DFT results

InAl5Sb6 [Pm, No. 6], substitutional Pb on the Al site (Pb_Al) (site 3 of 5), 1 out of 10 by HSE06 hybrid DFT => theoretical gap between filled and empty levels 0.000 eV
CdHgSSe [P3m1, No. 156], substitutional Al on the Hg site (Al_Hg) (next to 1 S and 3 Se), 25% Al-doped by SG4 => theoretical gap between filled and empty levels 0.000 eV
wurtzite ZnSe [P63mc], Fe substituting for Zn, 25% Fe by DFT-LDA => theoretical gap between filled and empty levels 0.000 eV
stannite-type copper zinc germanium selenide, substitutional Sn on the Zn site (Sn_Zn), 1 out of 4 by HSE06 hybrid DFT => theoretical gap between filled and empty levels 0.000 eV
SbTe [P-3m1], P substituting for Sb (site 2 of 3), 1 in 24 by HSE06 hybrid DFT => theoretical gap between filled and empty levels 0.112 eV
hafnium titanate [P2_1, No. 4], neutral Hf-site vacancy (V_Hf), periodic cell with 24 atoms by HSE06 hybrid DFT => theoretical gap between filled and empty levels 1.768 eV, net spin moment of the cell 2 μB, largest spin moment on one atom 0.740 μB
stannite-type copper cadmium tin sulfide, substitutional Pt on the Cd site (Pt_Cd), 1 out of 4 by SCAN+rVV10 (remark: doubtful: the moment doesn't fit the electron count, so bands are partly filled on this k-mesh) => theoretical gap between filled and empty levels 0.000 eV
pyrochlore lanthanum stannate, substitutional Nd on the La site (Nd_La), 1 out of 8 by HSE06 hybrid DFT => theoretical gap between filled and empty levels 3.951 eV, net spin moment of the cell 1 μB, largest spin moment on one atom 0.958 μB
Ta2RuSi2 [C2/m, No. 12] by HSE06 hybrid DFT => theoretical gap between filled and empty levels 0.088 eV
InAlSe2 [R3m, No. 160], neutral Se on the Al site (Se_Al), periodic cell with 28 atoms by DFT (PBEsol) => theoretical gap between filled and empty levels 0.000 eV
Mn2CoAl [F-43m, No. 216], substitutional Ag on the Mn site (Ag_Mn) (next to 4 Al and 4 Mn), 6.25% Ag-doped by N12 (remark: doubtful: the moment doesn't fit the electron count, so bands are partly filled on this k-mesh) => theoretical gap between filled and empty levels 0.000 eV
In5P3As2 [C2, No. 5] by DFT (PBEsol) => theoretical gap between filled and empty levels 0.176 eV
chalcopyrite magnesium silicon arsenide [I-42d, No. 122], substitutional Pt on the Si site (Pt_Si), 1 out of 16 by r2SCAN meta-GGA => theoretical gap between filled and empty levels 0.197 eV
Ca4SmB3O10 [Cm, No. 8], substitutional Sr on the Ca site (Sr_Ca) (site 1 of 2), 1 out of 8 by HSE06 hybrid DFT => theoretical gap between filled and empty levels 4.540 eV, net spin moment of the cell 10 μB, largest spin moment on one atom 4.873 μB
Cs2SrMgBi2 [P-4m2, No. 115], neutral Sr on the Cs site (Sr_Cs), periodic cell with 24 atoms by DFT-LDA => theoretical gap between filled and empty levels 0.000 eV
chalcopyrite AgGaS2 [I-42d], Pd substituting for Ag, 25% Pd by vdW-DF2 => theoretical gap between filled and empty levels 0.000 eV
Hf3ZrS5Te3 [Pm, No. 6] by r²SCANh => theoretical gap between filled and empty levels 0.124 eV
Sc2GeO5 [C2/c, No. 15], neutral Sc-site vacancy (V_Sc) (site 3 of 3), periodic cell with 48 atoms by HSE06 hybrid DFT => theoretical gap between filled and empty levels 2.197 eV, largest spin moment on one atom 0.838 μB
Ga5As3Sb2 [Cm] by r²SCAN-L => theoretical gap between filled and empty levels 0.128 eV
M-type lutetium tantalate, substitutional Au on the Ta site (Au_Ta), 1 out of 4 by r²SCAN+rVV10 => theoretical gap between filled and empty levels 1.868 eV
RbNiC2N2Cl [I4/mmm, No. 139], neutral Cl on the N site (Cl_N), periodic cell with 28 atoms by OFR2 => theoretical gap between filled and empty levels 0.000 eV
MgSnO2 [Fmm2, No. 42], neutral Sn-site vacancy (V_Sn) (site 2 of 2), periodic cell with 36 atoms by SCAN0 => theoretical gap between filled and empty levels 2.083 eV, net spin moment of the cell 2 μB, largest spin moment on one atom 0.261 μB
Cu2HgSiS2Te2 [C2] by AM05 => theoretical gap between filled and empty levels 0.120 eV
In3AlNP3 [R3m, No. 160], neutral P-site vacancy (V_P) (site 2 of 6), periodic cell with 48 atoms by r2SCAN meta-GGA => theoretical gap between filled and empty levels 0.000 eV
barium hexaboride [Pm-3m, No. 221], neutral Ba-site vacancy (V_Ba), periodic cell with 28 atoms by DFT (PBEsol) => theoretical gap between filled and empty levels 0.000 eV
Cr3GaHfSe8 [R3m, No. 160], neutral F interstitial defect (F_i), periodic cell with 26 atoms by DFT (PBEsol) (remark: doubtful: the moment doesn't fit the electron count, so bands are partly filled on this k-mesh) => theoretical gap between filled and empty levels 0.000 eV
AgF2H [R-3m, No. 166], neutral F-site vacancy (V_F), periodic cell with 32 atoms by HSE06 hybrid DFT => theoretical gap between filled and empty levels 0.625 eV, net spin moment of the cell 0.999 μB, largest spin moment on one atom 0.128 μB
HNiOCl [Cm, No. 8], substitutional Au on the Ni site (Au_Ni), 1 out of 9 by HSE06 hybrid DFT => theoretical gap between filled and empty levels 2.027 eV, net spin moment of the cell 17 μB, largest spin moment on one atom 1.714 μB
stannite-type Cu2CdSnTe4, substitutional Hg on the Cd site (Hg_Cd), 1 out of 4 by r2SCAN meta-GGA => theoretical gap between filled and empty levels 0.054 eV
HfTiB4 [I-4m2], Ag substituting for Ti, 1 in 9 by MS-PBEl => theoretical gap between filled and empty levels 0.000 eV
wolframite-type magnesium tungstate [P2/c, No. 13], substitutional Ti on the W site (Ti_W), 1 out of 8 by HSE06 hybrid DFT => theoretical gap between filled and empty levels 2.461 eV, net spin moment of the cell 2 μB, largest spin moment on one atom 0.840 μB
MgHgCdTe3 [P3m1, No. 156], substitutional In on the Hg site (In_Hg) (site 2 of 2), 1 out of 6 by r2SCAN meta-GGA => theoretical gap between filled and empty levels 0.000 eV